DFT results

Compound, Symmetry, Case, Method, Result
rock-salt YSb, Fm-3m, "(001) surface, 18.6 Å film", PBE, mean distance to the nearest neighbour 3.070 Å; distance between the film's outermost nuclei 15.77 Å; shortest distance between two atoms 3.004 Å
rhombohedral tetraaluminium tricarbide, -, "(112̄0) facet, film 5.0 angstroms in thickness", PBE, mean distance to the nearest neighbour 1.959 Å; distance between the film's outermost nuclei 3.539 Å; shortest distance between two atoms 1.931 Å
TiMgSnTe₄, "R3m, rhombohedral", "freestanding sheet, 2 monolayers", rVV10, mean distance to the nearest neighbour 2.876 Å; height between the outermost atoms 25.36 Å; mean spacing of the layers 14.21 Å
antifluorite disodium telluride, -, "(1 1 1) facet, film 8.4 angstroms in thickness", PBEsol, mean distance to the nearest neighbour 3.099 Å; distance between the film's outermost nuclei 5.994 Å; shortest distance between two atoms 3.077 Å
wurtzite cadmium(II) telluride, -, "(112̄0) facet, film 6.9 angstroms in thickness", PBEsol, mean distance to the nearest neighbour 2.760 Å; distance between the film's outermost nuclei 4.938 Å; shortest distance between two atoms 2.740 Å
PbO-type ferrous telluride, -, "freestanding sheet, number of layers: 1", rev-vdW-DF2, mean distance to the nearest neighbour 2.550 Å; height between the outermost atoms 3.671 Å; lattice constant a 3.585 Å
WTa₂, "P4/mmm, tetragonal", "(1 1 0) facet, film 6.9 angstroms in thickness", PBE, mean distance to the nearest neighbour 2.767 Å; distance between the film's outermost nuclei 4.532 Å; shortest distance between two atoms 2.742 Å
MoFeSi₂, "P2₁, monoclinic", "(0 0 1) facet, film 9.4 angstroms in thickness", PBEsol, mean distance to the nearest neighbour 2.351 Å; distance between the film's outermost nuclei 8.006 Å; shortest distance between two atoms 2.280 Å